Calculations on Ca2Pd3AgIn4 (space group P-4m2) with PBEsol yield a ΔEf of -0.50 eV per atom.